Simulation summary

## Si(100)-(2×1), with one F on each dimer atom, etch step F(g) → F (on the site's own Sn), with none of the surface's bonds parted (the first reaction of F• near the Sn-Si back bond of (*Si)2SnF2; once the site has reacted with 1 F2; Sn in place of the reacting Si atom), 1.18 nm² cell
rev-vdW-DF2//r2SCAN+rVV10 results
remark: not checked against measurements; its electronic state is in doubt
product energy with respect to the separated reactants: -3.52 eV

## reaction Al(dmap)(CH3)* → Al(dmap)* + CH3* on Al-terminated Ni2Al3(10-11), dmap: 1-dimethylamino-2-propoxide
rev-vdW-DF2 results
remark: this method puts whole depositions too far uphill
reaction energy with each species adsorbed separately: -0.04 eV

## reaction Al(CH3CH(CH2)CH3)3Cl* + ZrCp2Cl* → Zr(CH3CH(CH2)CH3)Cp2Cl* + Al(CH3CH(CH2)CH3)2Cl* on Al-terminated D023-ZrAl3(110)
r2SCAN+rVV10//rev-vdW-DF2 results
remark: this method puts whole depositions too far uphill
reaction energy with each species adsorbed separately: 0.06 eV

## reaction Cu(iPr-amd)* → Cu(CH3CH(CH3)NC(CH3)NC(CH3)CH3)* + H* on Al/Cu-terminated θ-CuAl2(101), iPr-amd: N,N'-diisopropylacetamidinate
RPBE//rev-vdW-DF2 results
remark: this method puts whole depositions too far uphill
reaction energy with each species adsorbed separately: 0.53 eV

## reaction Cu(iPr-amd)* → Cu* + iPr-amd* on Al/Cu-terminated η2-CuAl(001) (axes b < c < a), iPr-amd: N,N'-diisopropylacetamidinate
rev-vdW-DF2 results
remark: this method puts whole depositions too far uphill
reaction energy with each species adsorbed separately: -0.21 eV

## reaction Ta((CH3)3CN)(N(CH3)2)(NH2)* → Ta((CH3)3CN)(HN(CH3)2)(NH)* on N-terminated ε-TaN(10-11)
RPBE//rev-vdW-DF2 results
remark: this method puts whole depositions too far uphill
reaction energy with each species adsorbed separately: 0.04 eV

## α-cristobalite SiO2(101) with 4.9 single silanols per nm², reaction Sn-O-H* + SiH(NMe2)3 → Sn-O-SiH(NMe2)2* + HNMe2 (next cycle's ligand exchange; following O-H* + SnCl4 → O-SnCl3* + HCl and then O-SnCl3* + H2O → O-SnCl2(OH)* + HCl and then O-SnCl2(OH)* + H2O → O-SnCl(OH)2* + HCl and then O-SnCl(OH)2* + H2O → O-Sn(OH)3* + HCl; the grafted Sn is bonded to one O and one OH of the surface), 1.63 nm² cell
HSE06-D3(BJ)//r2SCAN+rVV10 results
remark: not checked against measurements; the starting surface has a lower form
E(separated products) − E(separated reactants): -1.27 eV
E(separated products) − E(separated reactants) at the best site found: -1.36 eV
energy of the adsorbed products relative to the separated reactants, prior to desorption: -1.95 eV
gaseous product desorption energy: 0.68 eV

## reaction H$_{2}$O* + F* → HF* + OH* on Ir(211) precovered with 12.8 F per nm², lateral cell area: 1.09 nm²
r2SCAN+rVV10//rev-vdW-DF2 results
remark: not checked against measurements; the layer rearranges into a higher form than its reference, and a lower one may exist; an adsorbed state may be short-lived
reaction energy with each species adsorbed separately: -0.32 eV

## adsorbate-free Si$_{0.5}$Ge$_{0.5}$(100)-p(2×2) (buckled dimers), etch step (*Ge)2(*SiF)GeF → the surface without it + GeF2(g) (GeF2 leaving, with its neighbour's F; once the site has reacted with 1 F2), 1.22 nm² slab model
rev-vdW-DF2//r2SCAN+rVV10 results
remark: not checked against measurements; one random arrangement of the alloy; other bonds change too
reaction energy (to the separated products, at the best site found): 3.72 eV

## *SiI$_{3}$OCH(CH$_{3}$)$_{2}$ → *SiI$_{2}$OCH(CH$_{3}$)$_{2}$ + *I on the Si/Ti-terminated Ti$_{5}$Si$_{3}$(0001) facet
RPBE//rev-vdW-DF2 results
remark: not checked against measurements; the program warned about an electronic state; an adsorbate has partly split
reaction energy with each species adsorbed separately: -2.24 eV

## Pt(111) clean surface, reaction Et* + H* → C2H6 (ligand's removal by adsorbed hydrogen; following C2H6 → Et* + H*), lateral cell area of 1.07 nm²
rev-vdW-DF2//r2SCAN+rVV10 results
remark: not checked against measurements; its electronic state is in doubt
reaction energy including product desorption: 0.43 eV
ΔE$_{r}$ to the adsorbed product state, prior to desorption: 0.15 eV
product desorption energy: 0.28 eV

## the reaction O3* → O2* + O* on Rh(211) precovered with 1.7 (MeCp) per nm², 1.78 nm² cell
rev-vdW-DF2 results
remark: not checked against measurements; an adsorbed state may be short-lived; it may split as it lands; the layer rearranges into a lower form than its reference; the layer has a lower arrangement that the search missed
reaction energy with each species adsorbed separately: -2.72 eV